Calculated properties

GeHf5N8 [F-43m]
functional: MACE-MPA-0 (machine-learned potential)
volume: 12.7 Å³ per atom